{"formula": "a Si dangling bond (backed by three C) near the interface of SiO2 on the polar faces of 4H-SiC", "case": "0.8 Å into the 4H-SiC from interface 1, the Si face, (0001), of 4H-SiC against SiO2, total charge 0, reaction: Si• + HF → Si-F + H", "xc": "HSE06 + transition-state theory with a kT/h prefactor", "remark": "one path at one site in one model; the released atom ends up bonded, not free; more than one step, with one saddle converged; not checked against measurements", "log10 of the zero-point-energy-corrected forward reaction frequency in Hz (s⁻¹) at 125 °C": -1.0, "log10 of the zero-point-energy-corrected forward reaction frequency in Hz (s⁻¹) at 400 °C": 4.9, "zero-point-corrected log10 of the reverse reaction rate in s⁻¹ at 125 °C": -22.0, "zero-point-corrected log10 of the reverse reaction rate in s⁻¹ at 400 °C": -7.5}
{"formula": "nitrogen vacancy near the Si2N2O/Si(001) interface", "case": "1.4 Å into the amorphous Si2N2O from interface 1, total charge +2, reaction: H in the N vacancy → the vacancy + H on a nearby anion", "xc": "r²SCAN + transition-state theory with a kT/h prefactor", "remark": "one path at one site in one model; not checked against measurements", "log10 of the zero-point-energy-corrected forward reaction frequency in Hz (s⁻¹) at 125 °C": -4.7, "log10 of the zero-point-energy-corrected forward reaction frequency in Hz (s⁻¹) at 400 °C": 2.7}
{"formula": "a Ge dangling bond (backed by two Ge and one O) near the interface of SiO2 on Ge(001)", "case": "0.6 Å into the Ge from interface 1, total charge 0, reaction: Ge• + H2 → Ge-H + H", "xc": "RPBE + transition-state theory with a kT/h prefactor", "remark": "one path at one site in one model; the released atom ends up bonded, not free; not checked against measurements", "log10 of the zero-point-energy-corrected forward reaction frequency in Hz (s⁻¹) at 125 °C": 4.7, "log10 of the zero-point-energy-corrected forward reaction frequency in Hz (s⁻¹) at 400 °C": 8.3}
{"formula": "normal O site near the interface of an amorphous HfO2 film on amorphous InGa3Zn2O8", "case": "2.6 Å into the amorphous InGa3Zn2O8 from interface 2, total charge +1, reaction: O-H → H on another O, sought towards the channel's middle", "xc": "r²SCAN + transition-state theory with a kT/h prefactor", "remark": "one path at one site in one model; not checked against measurements", "log10 of the zero-point-energy-corrected forward reaction frequency in Hz (s⁻¹) at 125 °C": 7.6, "log10 of the zero-point-energy-corrected forward reaction frequency in Hz (s⁻¹) at 400 °C": 10.0}
{"formula": "interface between SiO2 and Si(001)", "case": "Si dangling bond (backed by three Si, a centre of the Pb family) near the interface, 0.9 Å into the Si from interface 1, total charge +1, reaction: Si-H + H in a bond of the channel → bare Si + H2", "xc": "HISS + transition-state theory with a kT/h prefactor", "remark": "one path at one site in one model; the H2 is bound to the site; may include a change elsewhere in the stack; the same calculation in HSE06 missed its lab check", "log10 of the zero-point-energy-corrected forward reaction frequency in Hz (s⁻¹) at 125 °C": -5.1, "log10 of the zero-point-energy-corrected forward reaction frequency in Hz (s⁻¹) at 400 °C": 2.5, "zero-point-corrected log10 of the reverse reaction rate in s⁻¹ at 125 °C": 6.8, "zero-point-corrected log10 of the reverse reaction rate in s⁻¹ at 400 °C": 9.5}
{"formula": "threefold-coordinated Si atom with one dangling bond and three N neighbours, near the interface between Si3N4 and the polar faces of GaN", "case": "5.1 Å into the amorphous Si3N4 from interface 2, the N face, (000-1), of GaN against Si3N4, total charge 0, reaction: Si-H + HF → Si-F + H2", "xc": "HISS + transition-state theory with a kT/h prefactor", "remark": "one path at one site in one model; not checked against measurements", "log10 of the zero-point-energy-corrected forward reaction frequency in Hz (s⁻¹) at 125 °C": -9.3, "log10 of the zero-point-energy-corrected forward reaction frequency in Hz (s⁻¹) at 400 °C": 0.0, "zero-point-corrected log10 of the reverse reaction rate in s⁻¹ at 125 °C": 3.3, "zero-point-corrected log10 of the reverse reaction rate in s⁻¹ at 400 °C": 7.5}
{"formula": "O vacancy near the a-Al2O3/ZnO(11-20) interface", "case": "3.8 Å into the ZnO from interface 1, total charge +1, reaction: H in the O vacancy → the vacancy + H on a nearby anion", "xc": "HSE06 + transition-state theory with a kT/h prefactor", "remark": "one path at one site in one model; not checked against measurements", "log10 of the zero-point-energy-corrected forward reaction frequency in Hz (s⁻¹) at 125 °C": -12.5, "log10 of the zero-point-energy-corrected forward reaction frequency in Hz (s⁻¹) at 400 °C": -1.9}
{"formula": "SiO2 on biaxially strained Si0.5Ge0.5(001) (in-plane lattice constant of Si)", "case": "Si dangling bond (backed by two Si and one Ge, a centre of the Pb family) near the interface, 0.9 Å into the Si0.5Ge0.5 from interface 1, total charge +1, reaction: Si-H + H on an anion → bare Si + H2", "xc": "HISS + transition-state theory with a kT/h prefactor", "remark": "one path at one site in one model; the reactants have a lower arrangement; the same calculation in HSE06 missed its lab check", "log10 of the zero-point-energy-corrected forward reaction frequency in Hz (s⁻¹) at 125 °C": 5.2, "log10 of the zero-point-energy-corrected forward reaction frequency in Hz (s⁻¹) at 400 °C": 8.6}
{"formula": "an O vacancy near the interface of amorphous Al2O3 on bixbyite In2O3(001)", "case": "4.8 Å into the bixbyite In2O3 from interface 2, total charge 0, reaction: the O vacancy + H2 → 2 H on its cations", "xc": "r²SCAN+rVV10 + transition-state theory with a kT/h prefactor", "remark": "one path at one site in one model; not checked against measurements", "log10 of the zero-point-energy-corrected forward reaction frequency in Hz (s⁻¹) at 125 °C": 6.8, "log10 of the zero-point-energy-corrected forward reaction frequency in Hz (s⁻¹) at 400 °C": 9.5, "zero-point-corrected log10 of the reverse reaction rate in s⁻¹ at 125 °C": -3.8, "zero-point-corrected log10 of the reverse reaction rate in s⁻¹ at 400 °C": 3.2}
{"formula": "a Si dangling bond (backed by three O) near the interface of SiO2 on Si0.75Ge0.25(110) strained to Si", "case": "4.3 Å into the amorphous SiO2 from interface 2, total charge 0, reaction: Si• + HF → Si-F + H", "xc": "RPBE + transition-state theory with a kT/h prefactor", "remark": "one path at one site in one model; not checked against measurements", "log10 of the zero-point-energy-corrected forward reaction frequency in Hz (s⁻¹) at 125 °C": 6.5, "log10 of the zero-point-energy-corrected forward reaction frequency in Hz (s⁻¹) at 400 °C": 9.4, "zero-point-corrected log10 of the reverse reaction rate in s⁻¹ at 125 °C": -6.2, "zero-point-corrected log10 of the reverse reaction rate in s⁻¹ at 400 °C": 1.8}
{"formula": "oxygen vacancy (V_O) close to the interface between amorphous Al2O3 and amorphous InGaZnO4", "case": "5.1 Å into the amorphous Al2O3 from interface 1, total charge +2, reaction: H in the O vacancy + H on a nearby anion → the vacancy + H2", "xc": "HSE06 + transition-state theory with a kT/h prefactor", "remark": "one path at one site in one model; not checked against measurements", "log10 of the zero-point-energy-corrected forward reaction frequency in Hz (s⁻¹) at 125 °C": -7.7, "log10 of the zero-point-energy-corrected forward reaction frequency in Hz (s⁻¹) at 400 °C": 1.0, "zero-point-corrected log10 of the reverse reaction rate in s⁻¹ at 125 °C": 7.3, "zero-point-corrected log10 of the reverse reaction rate in s⁻¹ at 400 °C": 9.8}
{"formula": "an O vacancy near the interface of amorphous SiO2 on amorphous InGaZnO4 (model 2)", "case": "3.4 Å into the amorphous InGaZnO4 from interface 2, total charge 0, reaction: the O vacancy + H2 → 2 H on its cations", "xc": "r²SCAN + transition-state theory with a kT/h prefactor", "remark": "one path at one site in one model; not checked against measurements", "log10 of the zero-point-energy-corrected forward reaction frequency in Hz (s⁻¹) at 125 °C": 7.4, "log10 of the zero-point-energy-corrected forward reaction frequency in Hz (s⁻¹) at 400 °C": 9.9, "zero-point-corrected log10 of the reverse reaction rate in s⁻¹ at 125 °C": 3.1, "zero-point-corrected log10 of the reverse reaction rate in s⁻¹ at 400 °C": 7.3}
{"formula": "oxygen vacancy (V_O) close to the interface between amorphous Al2O3 and amorphous InGaZn4O7", "case": "2.2 Å into the amorphous InGaZn4O7 from interface 1, total charge +1, reaction: H in the O vacancy → the vacancy + H on a nearby anion", "xc": "r²SCAN + transition-state theory with a kT/h prefactor", "remark": "one path at one site in one model; not checked against measurements", "log10 of the zero-point-energy-corrected forward reaction frequency in Hz (s⁻¹) at 125 °C": -5.6, "log10 of the zero-point-energy-corrected forward reaction frequency in Hz (s⁻¹) at 400 °C": 2.2, "zero-point-corrected log10 of the reverse reaction rate in s⁻¹ at 125 °C": -4.4, "zero-point-corrected log10 of the reverse reaction rate in s⁻¹ at 400 °C": 2.9}
{"formula": "dangling bond on an As atom back-bonded to one As, one Ga and one In, near the interface between Al2O3 and In0.5Ga0.5As(001) terminated by As", "case": "1.3 Å into the In0.5Ga0.5As from interface 1, the upper As-terminated (001) face of In0.5Ga0.5As against Al2O3, total charge 0, reaction: As• + H2 → As-H + H", "xc": "r²SCAN + transition-state theory with a kT/h prefactor", "remark": "one path at one site in one model; the released atom ends up bonded, not free; the reactants have a lower arrangement; not checked against measurements", "log10 of the zero-point-energy-corrected forward reaction frequency in Hz (s⁻¹) at 125 °C": 2.6, "log10 of the zero-point-energy-corrected forward reaction frequency in Hz (s⁻¹) at 400 °C": 7.0}
{"formula": "N dangling bond (backed by three Ga) near the interface of Si3N4 on the polar faces of Al0.25Ga0.75N", "case": "0.9 Å into the Al0.25Ga0.75N from interface 2, the N face, (000-1), of Al0.25Ga0.75N against Si3N4, total charge 0, reaction: N-H + H′2 → N-H′ + HH′", "xc": "r²SCAN+rVV10 + transition-state theory with a kT/h prefactor", "remark": "one path at one site in one model; an end point may not be fully relaxed; more than one step, with one saddle converged; not checked against measurements", "log10 of the zero-point-energy-corrected forward reaction frequency in Hz (s⁻¹) at 125 °C": 2.5, "log10 of the zero-point-energy-corrected forward reaction frequency in Hz (s⁻¹) at 400 °C": 7.0}
{"formula": "threefold-coordinated Ga atom with one dangling bond and three N neighbours, near the interface between SiO2 and the polar faces of Al0.25Ga0.75N", "case": "0.6 Å into the Al0.25Ga0.75N from interface 1, the metal face, (0001), of Al0.25Ga0.75N against SiO2, total charge 0, reaction: Ga• + H2O → Ga-OH + H", "xc": "LC-ωPBE + transition-state theory with a kT/h prefactor", "remark": "one path at one site in one model; the released atom ends up bonded, not free; an end point may not be fully relaxed; may include a change elsewhere in the stack; more than one step, with one saddle converged; the reactants have a lower arrangement; no saddle lies above both ends; not checked against measurements", "log10 of the zero-point-energy-corrected forward reaction frequency in Hz (s⁻¹) at 125 °C": -8.9, "log10 of the zero-point-energy-corrected forward reaction frequency in Hz (s⁻¹) at 400 °C": 0.3}
{"formula": "oxygen vacancy (V_O) close to the interface between amorphous Hf0.5Zr0.5O2 and amorphous SiO2", "case": "0.3 Å into the amorphous Hf0.5Zr0.5O2 from interface 1, total charge +1, reaction: H in the O vacancy → the vacancy + H on a nearby anion", "xc": "HISS + transition-state theory with a kT/h prefactor", "remark": "one path at one site in one model; an end point may not be fully relaxed; not checked against measurements", "log10 of the zero-point-energy-corrected forward reaction frequency in Hz (s⁻¹) at 125 °C": -15.8, "log10 of the zero-point-energy-corrected forward reaction frequency in Hz (s⁻¹) at 400 °C": -3.8}
{"formula": "O-vacancy center near the dielectric/semiconductor interface of HfO2/SiO2/s-Si0.75Ge0.25(001) (strained to Si)", "case": "0.3 Å into the Si0.75Ge0.25 from interface 1, the upper (001) face of Si0.75Ge0.25 against SiO2, total charge 0, reaction: among the atoms of Si-Si + HCl, a step that breaks Si-Si and O-H and forms Si-H and Si-H", "xc": "HSE06 + transition-state theory with a kT/h prefactor", "remark": "one path at one site in one model; a more direct path may be much lower; not checked against measurements", "log10 of the zero-point-energy-corrected forward reaction frequency in Hz (s⁻¹) at 125 °C": -9.9, "log10 of the zero-point-energy-corrected forward reaction frequency in Hz (s⁻¹) at 400 °C": -0.4}
{"formula": "nitrogen vacancy near the Si3N4/Si(001) interface", "case": "2.1 Å into the amorphous Si3N4 from interface 1, total charge +1, reaction: among the atoms of the N vacancy + H2, a step that breaks Si-Si and H-H and forms Si-H and Si-H", "xc": "r²SCAN + transition-state theory with a kT/h prefactor", "remark": "one path at one site in one model; a more direct path may be much lower; not checked against measurements", "log10 of the zero-point-energy-corrected forward reaction frequency in Hz (s⁻¹) at 125 °C": -2.6, "log10 of the zero-point-energy-corrected forward reaction frequency in Hz (s⁻¹) at 400 °C": 4.0, "zero-point-corrected log10 of the reverse reaction rate in s⁻¹ at 125 °C": -15.2, "zero-point-corrected log10 of the reverse reaction rate in s⁻¹ at 400 °C": -3.5}
{"formula": "Si dangling bond back-bonded to two Si and one O near the HfSiO4/Si(001) interface", "case": "0.7 Å into the Si from interface 1, the upper (001) face of Si against HfSiO4, total charge 0, reaction: Si• + H2 → Si-H + H", "xc": "LC-ωPBE + transition-state theory with a kT/h prefactor", "remark": "one path at one site in one model; the released atom ends up bonded, not free; the same calculation in HSE06 missed its lab check", "log10 of the zero-point-energy-corrected forward reaction frequency in Hz (s⁻¹) at 125 °C": 1.7, "log10 of the zero-point-energy-corrected forward reaction frequency in Hz (s⁻¹) at 400 °C": 6.5}
{"formula": "a regular Zn-O bond near the interface of amorphous HfO2 on amorphous InGaZn4O7", "case": "1.9 Å into the amorphous InGaZn4O7 from interface 2, total charge 0, reaction: Zn-O + H2O → Zn-OH + H-O", "xc": "r²SCAN + transition-state theory with a kT/h prefactor", "remark": "one path at one site in one model; not checked against measurements", "log10 of the zero-point-energy-corrected forward reaction frequency in Hz (s⁻¹) at 125 °C": 2.5, "log10 of the zero-point-energy-corrected forward reaction frequency in Hz (s⁻¹) at 400 °C": 7.0, "zero-point-corrected log10 of the reverse reaction rate in s⁻¹ at 125 °C": 8.3, "zero-point-corrected log10 of the reverse reaction rate in s⁻¹ at 400 °C": 10.4}
{"formula": "Ge_2Si≡Ge• near SiO2 on relaxed Si0.25Ge0.75(001)", "case": "0.5 Å into the Si0.25Ge0.75 from interface 2, total charge 0, reaction: Ge• + H2 → Ge-H + H", "xc": "r²SCAN+rVV10 + transition-state theory with a kT/h prefactor", "remark": "one path at one site in one model; the released atom ends up bonded, not free; the reactants have a lower arrangement; the same calculation in HSE06 missed its lab check", "log10 of the zero-point-energy-corrected forward reaction frequency in Hz (s⁻¹) at 125 °C": 10.7, "log10 of the zero-point-energy-corrected forward reaction frequency in Hz (s⁻¹) at 400 °C": 11.8}
{"formula": "oxygen vacancy (V_O) close to the interface between amorphous Al2O3 and amorphous InGa3Zn2O8", "case": "1.2 Å into the amorphous Al2O3 from interface 1, total charge +2, reaction: H in the O vacancy + H on a nearby anion → the vacancy + H2", "xc": "HISS + transition-state theory with a kT/h prefactor", "remark": "one path at one site in one model; may include a change elsewhere in the stack; not checked against measurements", "log10 of the zero-point-energy-corrected forward reaction frequency in Hz (s⁻¹) at 125 °C": -8.2, "log10 of the zero-point-energy-corrected forward reaction frequency in Hz (s⁻¹) at 400 °C": 0.6, "zero-point-corrected log10 of the reverse reaction rate in s⁻¹ at 125 °C": 5.1, "zero-point-corrected log10 of the reverse reaction rate in s⁻¹ at 400 °C": 8.5}
{"formula": "oxygen vacancy (V_O) close to the interface between amorphous Y2O3 and amorphous SiO2", "case": "0.7 Å into the amorphous Y2O3 from interface 1, total charge +1, reaction: H in the O vacancy → the vacancy + H on a nearby anion", "xc": "HISS + transition-state theory with a kT/h prefactor", "remark": "one path at one site in one model; not checked against measurements", "log10 of the zero-point-energy-corrected forward reaction frequency in Hz (s⁻¹) at 125 °C": -23.7, "log10 of the zero-point-energy-corrected forward reaction frequency in Hz (s⁻¹) at 400 °C": -8.5}